Crystal & Space group & Theory & Result \\
\hline
Al2Zn3Ba2 & C2/m & DFT (r2SCAN) & Ba 5d PDOS at EF (states/eV/Ba atom) 0.74; Zn 3d PDOS at EF (states/eV/Zn atom) 0.011; Al 3p PDOS at EF (states/eV/Al atom) 0.77 \\
Zn2IrNi & P4/mmm & DFT (r2SCAN) & Ni 3d PDOS at EF (states/eV/Ni atom) 0.48; Ir 5d PDOS at EF (states/eV/Ir atom) 0.38; Zn 3d PDOS at EF (states/eV/Zn atom) 0.015 \\
Ni2Ca5As & I4/mcm & DFT (r2SCAN) & first-neighbor distance r(Ni–Ni) 2.25 Å; minimum calcium–nickel bond distance d_min 2.97 Å; minimum calcium–arsenic bond distance d_min 3.18 Å \\
MgC2S2O6F6 & R-3 & r²SCAN with spin–orbit coupling & hole-band spin splitting 0.00 meV; coefficient α of the SOC-induced valence-band spin splitting 0.00 eV Å; conduction-band spin splitting 0.00 meV; linear spin-splitting coefficient of the conduction band 0.00 eV Å \\
GaBi25O39 & P1 & hybrid DFT (HSE06) & calculated band gap 3.4 eV \\
Mn2ZrBC & Cmcm & DFT (r2SCAN) & 44 component of the elastic stiffness tensor in Voigt notation 117 GPa; 55 component of the elastic stiffness tensor in Voigt notation 168 GPa; 66 component of the elastic stiffness tensor in Voigt notation 104 GPa \\
PaFrB2O6 & Pmn21 & DFT (r2SCAN) & convex hull distance ΔE_hull 0.0 meV/atom; density 5.42 g/cc; heat of formation with spin-orbit effects included -2.998 eV/atom \\
Al3Ta4Zr2C3 & C2/c & DFT (r2SCAN) & ρ × λ (worst axis) 42.1 ×10⁻¹⁶ Ω m² \\
Ti5In & Cmmm & DFT (r2SCAN) & first-neighbor distance r(Ti–Ti) 2.83 Å; minimum titanium–indium bond distance d_min 2.92 Å \\
orthorhombic chromium(III) molybdate & - & r²SCAN+U & mh* along b 28 m0; hole effective mass along [100] 46 m0; m*h,∥c 50 m0 \\
C11H15N3O3 & P-1 & r²SCAN+rVV10 & atomic volume 9 A^3/atom \\
CrGeON & P4/mmm & DFT (r2SCAN) & atomic volume 11 A^3/atom \\
Cu2NiCa & R-3m & DFT (r2SCAN) & electric field gradient Vzz at Ca -3.57 ×10²¹ V/m²; asymmetry parameter of the electric field gradient at Ca 0.00; magnitude of CQ(Ca) 3.52 MHz; position of the highest-frequency peak in the calcium NQR spectrum 0.754 MHz; electric field gradient Vzz at Ni 0.86 ×10²¹ V/m²; asymmetry parameter of the electric field gradient at Ni 0.00 \\
MgTa2N4 & Cmcm & r²SCAN shifted to the HSE06 gap & long-wavelength refractive index 3.07; clamped-ion dielectric permittivity ε(∞) 9.42; refractive index at 589 nm 3.61; birefringence in the long-wavelength limit 0.303; birefringence Δn at 589 nm 0.634; energy at which direct absorption first reaches 1 per micrometre 2.15 eV \\
Ag2Th & P6/mmm & DFT (r2SCAN) & imaginary part of the interband dielectric function at 0.5 eV 59; imaginary part of the interband dielectric function at 0.75 eV 51; imaginary part of the interband dielectric function at 1 eV 50; imaginary part of the interband dielectric function at 1.25 eV 47; imaginary part of the interband dielectric function at 1.5 eV 41; imaginary part of the interband dielectric function at 2 eV 16 \\
ordered K1.5Na0.5OsO4 & P-3m1 & DFT (r2SCAN) & convex hull distance ΔE_hull 62 meV/atom; cohesive energy per atom 4.54 eV/atom; density 4.59 g/cc; heat of formation with spin-orbit effects included -1.501 eV/atom \\